DFT results

## AbBcBbA BcCaCcB to AbBcBbA CaAbAaC sliding transition of a parallel WSi2N4 bilayer, under a vertical pressure of 2 GPa, sites lettered from the bottom, anions in capitals
rev-vdW-DF2 results
remark: not checked against measurements; this method probably binds layers somewhat too strongly
sliding barrier: 18.83 meV per unit cell
sliding barrier per area: 2.570 meV/Å²

## WSSe bilayer undergoing AbA BcB → AbA CaC interlayer sliding, layers S-W-Se (lower) and Se-W-S (upper) counted from the bottom, under a vertical pressure of 1 GPa, sites lettered from the bottom, anions in capitals
optB86b-vdW results
remark: not checked against measurements; sensitive to the choice of valence shells
sliding barrier: 19.87 meV per unit cell
sliding barrier per area: 2.197 meV/Å²
peak interlayer shear stress: 594 MPa